orthorhombic CuGe2P3 [Imm2, no. 44] was studied in r2SCAN, where its root mean square displacement (RMSD) of P along the crystallographic a axis at 298 K equals 0.082 angstrom, its root mean square displacement (RMSD) of P along the crystallographic b axis at 298 K equals 0.078 angstrom and its rms thermal displacement of P atoms parallel to c at 298 K equals 0.080 angstrom.
Fm-3m PbS(100) on P63/mmc InGaO3(11-20) was studied in r2SCAN+rVV10 with HSE06 band edges (remark: this method missed its lab check), where its conduction-band edge of the film above that of the substrate equals -0.36 eV.
Electrons in monoclinic SrY2Si2S8 [Cc, no. 9] was studied in r2SCAN with spin–orbit coupling, where its maximum S²σ/τ at 300 K equals 7.8 ×10¹⁰ W/(m K² s), its maximum S²σ/τ at 600 K equals 7.8 ×10¹⁰ W/(m K² s) and its maximum S²σ/τ at 900 K equals 7.7 ×10¹⁰ W/(m K² s).
Within r2SCAN+rVV10, monoclinic Sr6GeN2 [C2/m, no. 12] is found to have a minimum Sr–N interatomic distance of 2.51 angstrom and a minimum Sr–Ge interatomic distance of 3.14 angstrom.
Within r2SCAN, Sc4IrAg3 [P4/mmm] is found to have a Vzz at the Ir nucleus of -3.35 ×10²¹ V/m², a quadrupole asymmetry parameter for iridium of 0.00, an absolute value of eQV_zz/h at the iridium nucleus of 66.2 MHz and a max. NQR freq. (Ir) of 33.1 MHz.
Within r2SCAN, trigonal NaHgRhF6 [P-31c, no. 163] is found to have an absolute value of eQV_zz/h at the mercury nucleus of 41.8 MHz and a max. NQR freq. (Hg) of 20.9 MHz.
tetragonal Mn2FeRh9 [P4/mmm, no. 123] was studied in r2SCAN with spin–orbit coupling, where its magneto-crystalline anisotropy energy density K_MCA equals -0.42 MJ/m³ and its MCA energy equals -0.14 meV per magnetic atom.
monoclinic Y2AuSn [P21/m, no. 11] was studied in r2SCAN, where its Vzz at the Au nucleus equals 14.5 ×10²¹ V/m², its quadrupole asymmetry parameter for gold equals 0.72, its absolute value of eQV_zz/h at the gold nucleus equals 192 MHz and its max. NQR freq. (Au) equals 104 MHz.